* Li$_{8}$ZrO$_{6}$ [R$\bar{3}$]: DFT-PBE static dielectric constant 14.5
* K$_{3}$W$_{4}$O$_{12}$ [Im$\bar{3}$m], pressure: 16 GPa: DFT-PBE (remark: doubtful) density of states within about 0.4 eV of the Fermi level 0.167 states/eV per atom
* Pb$_{3}$HfTi$_{2}$O$_{9}$ [P4/mmm]: HSEsol theoretical smallest direct gap 2.896 eV
* TaWC$_{2}$ [C2/m]: DFT-r2SCAN volume 10.8 Å³/atom
* Cd2SSe [P-4m2], +3% biaxial strain in the (001) plane: HSE06@PBE theoretical smallest direct gap 1.506 eV
* HfSiTe, ultrathin sheet: SevenNet-0 (machine-learned potential) (remark: without LO-TO splitting) highest zone-center phonon frequency 278 cm-1
* Cd2Al3InSe8 [C2]: PET-MAD-S 1.6 (machine-learned potential) formation energy -0.92 eV/atom
* TaWSe4 [P-6m2]: vdW-DF-cx formation energy -0.67 eV/atom
* BaSO$_{3}$ [P2$_{1}$/m], in the unit cell of PbSO$_{3}$: DFT-PBEsol lowest optical phonon at the zone centre (negative if imaginary) 71.43 cm⁻¹, mean electronic relative permittivity 3.414, long-wavelength refractive index (mean over directions) 1.848
* wurtzite GaAs: PBE+D4 elastic constant C33 156.0 GPa, elastic constant C44 33.74 GPa, Poisson's ratio (Hill average) 0.248, Vickers hardness (empirical estimate) 6.370 GPa, longitudinal speed of sound in a polycrystal 4.880 km/s, transverse speed of sound in a polycrystal 2.825 km/s; vs expt.: GaAs (F-43m): Poisson's ratio = 0.25, longitudinal speed of sound = 5.24 km/s, transverse speed of sound = 3.35 km/s (300 K); GaAs (phase not stated): Knoop hardness = 750 kgf/mm², or 7.35 GPa (single crystal, 25 g indentation load)
* L10 FePd [P4/mmm]: DFT (LDA) volume 12.8 Å³/atom
* BaGeCO [P3m1]: LAK (remark: doubtful: it includes the strain energy of another functional's geometry) formation energy -0.65 eV/atom
* Heusler Ni$_{2}$CuSn, -2.4% strain applied along the [111] axis: DFT-PBE density of states within about 0.2 eV of the Fermi level 0.555 states/eV per atom, mean Fermi velocity 6.089 10⁵ m/s, energy relative to the unstrained cell 5.956 meV/atom, uniaxial stress, positive in tension -6.114 GPa
* TaWGe$_{2}$ [R$\bar{3}$m]: DFT-PBE theoretical band gap 0.00 eV
* Pb2ZrTiO6 [Amm2], at 5 GPa: DFT (LDA) theoretical band gap 2.21 eV
* ordered Ge$_{0.25}$Si$_{0.75}$ [P$\bar{4}$m2]: GFN1-xTB (tight binding) elastic constant C44 51.77 GPa
* Co$_{2}$Pd$_{3}$Si$_{10}$ [I4/mmm], +0.8% (001) biaxial strain: vdW-DF volume 15.9 Å³/atom
* Cu$_{3}$Au$_{5}$ [I4/mmm]: EAM (force field) lowest optical phonon at the zone centre (negative if imaginary) 30.74 cm⁻¹
* Fe$_{3}$Pd$_{2}$ [I4/mmm]: PET-OMat-S (machine-learned potential) volume 13.5 Å³/atom
* Mo$_{2}$Cr$_{2}$CN$_{3}$ [P3m1], +0.5% (10$\bar{1}$0) biaxial strain: PET-OMat-S (machine-learned potential) energy relative to the unstrained cell 1.173 meV/atom, mean in-plane stress, positive in tension 3.674 GPa
* ordered In$_{0.5}$Ga$_{0.5}$Sb [P3m1], +3% strain applied along the [1$\bar{1}$00] axis: DFT-PBE lattice constant a 4.624 Å, lattice constant c 7.441 Å, density 5.265 g/cm³, mean distance to the nearest neighbour 2.752 Å, shortest distance from In to its first shell of neighbours 2.836 Å, longest distance from In to its first shell of neighbours 2.876 Å
* SrPbNb2O6 [I-42m]: DFT-r2SCAN density of states within about 0.2 eV of the Fermi level 0.336 states/eV per atom
* GeSi$_{2}$O$_{6}$ [C2], -2% (001) biaxial strain: DFT-PBE volume 13.2 Å³/atom
* Sr$_{2}$ZrNbO$_{6}$ [P4/mmm], P4mm symmetry prior to optimization: DFT-PBEsol density of states within about 0.2 eV of the Fermi level 0.212 states/eV per atom, energy relative to the P4/mmm structure 0.00 meV/atom